Computed values

HSE06 hybrid DFT predicts that the (110) surface of intermetallic Ba$_{3}$CuIn (C2/m) (film thickness 8.4 Å) has a density of states within about 0.2 eV of the Fermi level of 0.811 states/eV per atom. HSE06 hybrid DFT gives intermetallic NbCo$_{2}$Cu (Fm$\bar{3}$m) a density of states within about 0.2 eV of the Fermi level of 0.166 states/eV per atom and a mean Fermi velocity of 3.957 10⁵ m/s. GGA-PBEsol gives the (11$\bar{2}$0) surface of C$_{2}$N$_{2}$NbZr$_{3}$ (P$\bar{6}$m2) (film thickness 7.9 Å) a density of states within about 0.2 eV of the Fermi level of 0.504 states/eV per atom. HSE06 hybrid DFT predicts that the (110) surface of MoNi2Zn (P4/mmm) (11.1 Å film) has a density of states within about 0.2 eV of the Fermi level of 0.460 states/eV per atom. r2SCAN meta-GGA gives the (110) surface of intermetallic TiTaMoRh (F$\bar{4}$3m) (film thickness 8.8 Å) a density of states within about 0.2 eV of the Fermi level of 0.643 states/eV per atom. r2SCAN meta-GGA gives the (11$\bar{2}$0) surface of yttrium copper arsenide (Y$_{2}$CuAs$_{2}$) (P6$_{3}$/mmc) (film thickness 8.1 Å) a density of states within about 0.2 eV of the Fermi level of 0.512 states/eV per atom. rev-vdW-DF2 gives the (110) surface of intermetallic HfNi$_{8}$ (I4/mmm) (film thickness 10.7 Å) a density of states within about 0.2 eV of the Fermi level of 1.503 states/eV per atom, a spin polarisation near the Fermi level of -46.86 % and a largest spin moment on one atom of 0.364 μB. HSE06 hybrid DFT predicts that MgScZn3 (Cmcm) has a density of states within about 0.2 eV of the Fermi level of 0.397 states/eV per atom. HLE17 predicts that the (100) surface of intermetallic AgAl$_{3}$ (P4/nmm) (film thickness 12.9 Å) (remark: doubtful) has a density of states within about 0.2 eV of the Fermi level of 0.379 states/eV per atom. GGA-PBEsol predicts that the (010) surface of LaNi2Zn5 (Immm) (7.2 Å film) has a density of states within about 0.2 eV of the Fermi level of 0.535 states/eV per atom. rev-vdW-DF2 gives the (111) surface of magnesium gallium nitride (Mg$_{6}$Ga$_{2}$N) (Fm$\bar{3}$m) (film thickness 9.9 Å) a density of states within about 0.2 eV of the Fermi level of 0.428 states/eV per atom. r2SCAN+D3(BJ) predicts that the (110) surface of yttrium niobium carbide (Y$_{2}$Nb$_{2}$C$_{3}$) (C2/m) (film thickness 9.7 Å) has a density of states within about 0.2 eV of the Fermi level of 0.459 states/eV per atom. DFT-LDA gives the (001) surface of SbSc$_{2}$Se (Pmmn) (film thickness 6.9 Å) a density of states within about 0.2 eV of the Fermi level of 0.585 states/eV per atom. r2SCAN meta-GGA gives the (110) surface of intermetallic GaSn$_{2}$Bi (I$\bar{4}$2d) (film thickness 6.8 Å) a density of states within about 0.2 eV of the Fermi level of 0.217 states/eV per atom. HISS gives the (100) surface of LaRhNiGa2 (P4/nmm) (8.5 Å film) a density of states within about 0.2 eV of the Fermi level of 0.517 states/eV per atom. r2SCAN meta-GGA predicts that the (11-20) surface of HfNbCSn (P-3m1) (6.5 Å film) has a density of states within about 0.2 eV of the Fermi level of 0.614 states/eV per atom. HSEsol predicts that the (11-20) surface of Ni2AgIn2 (P3m1) (8.6 Å film) (remark: doubtful) has a density of states within about 0.2 eV of the Fermi level of 0.441 states/eV per atom. HSE06 hybrid DFT gives magnesium copper sulfide (MgCuS$_{2}$) (P3m1) a density of states within about 0.2 eV of the Fermi level of 0.390 states/eV per atom and a mean Fermi velocity of 5.010 10⁵ m/s. GGA-PBEsol gives the (001) surface of yttrium palladium antimonide (YPd$_{4}$Sb$_{2}$) (P4$_{2}$/mnm) (film thickness 10.8 Å) a density of states within about 0.2 eV of the Fermi level of 0.590 states/eV per atom. HSE06 hybrid DFT predicts that the (11-20) surface of Hf3N (P6322) (11.0 Å film) has a density of states within about 0.2 eV of the Fermi level of 0.643 states/eV per atom. vdW-DF3-opt1 predicts that the (100) surface of intermetallic BaMg$_{2}$PtAu (I4mm) (film thickness 6.6 Å) (remark: doubtful) has a density of states within about 0.2 eV of the Fermi level of 0.305 states/eV per atom. r2SCAN+SOC predicts that the (311) surface of CaF2-type platinum dialuminide (film thickness 10.7 Å) (remark: doubtful) has a density of states within about 0.2 eV of the Fermi level of 0.467 states/eV per atom. HSE06 hybrid DFT gives omega-phase titanium a density of states within about 0.2 eV of the Fermi level of 0.476 states/eV per atom and a mean Fermi velocity of 2.442 10⁵ m/s. vdW-DF2 gives the (110) surface of intermetallic Co$_{2}$PtNi$_{2}$Al$_{5}$ (P4/mmm) (film thickness 6.0 Å) a density of states within about 0.2 eV of the Fermi level of 0.681 states/eV per atom.